crystal	space group	system	theory	remark	result
InGaO2	R-3m	at 300 K	DFT (r2SCAN)	metallic, and in good metals electrons carry most of the heat; the lattice part leaves out scattering by electrons, so may be too high	intragrain lattice thermal conductivity along a for a grain size of 100 nm 14 W/(m K); κL along b in a single 100 nm grain 14 W/(m K); lattice thermal conductivity along the c axis within a single 100 nm grain 6.0 W/(m K)
double perovskite Ca3TeO6	-	p-type conduction	r2SCAN with spin–orbit coupling	-	maximum PF/τ at 300 K 18 ×10¹⁰ W/(m K² s); maximum PF/τ at 600 K 20 ×10¹⁰ W/(m K² s); maximum PF/τ at 900 K 20 ×10¹⁰ W/(m K² s)
K2Li14Zr3O14	Immm, No. 71	-	DFT (r2SCAN)	-	optical permittivity ε_opt 3.12; ionic contribution to the dielectric constant 8.86; refraction index 1.77; n_max − n_min 0.045; sub-gap reflectivity R 0.077; αel 34.7 Å³ per formula unit
C8H4O4Sn	C2, No. 5	p-type conduction	HSE06 with spin–orbit coupling	The holes are so heavy that they may hop rather than move in bands, which the calculation assumes	S (300 K, doping 1e+18 cm⁻³) 725 μV K⁻¹; S (300 K, doping 1e+19 cm⁻³) 527 μV K⁻¹; S (300 K, doping 1e+20 cm⁻³) 328 μV K⁻¹; S (300 K, doping 1e+21 cm⁻³) 124 μV K⁻¹